{"formula": "amorphous SiO2 with 4.1 OH/nm²", "case": "reaction O-H* + Si3H8 → O-SiH2(SiH3)* + SiH4, surface cell area 1.45 nm², p = 10 Pa", "xc": "transition-state theory on HSE06-D3(BJ)//r²SCAN+rVV10", "remark": "r2SCAN+rVV10 missed its lab check on sticking probabilities; one patch of a glass that a learned potential made; the slab has a lower form; with estimated vibrations", "log10 of net reaction events per site per second at 150 °C, disregarding competing reactions": -14.1, "log10 of net reaction events per site per second at 250 °C, disregarding competing reactions": -11.6, "log10 of net reaction events per site per second at 350 °C, disregarding competing reactions": -10.0, "log10 of net reaction events per site per second at 450 °C, disregarding competing reactions": -8.7}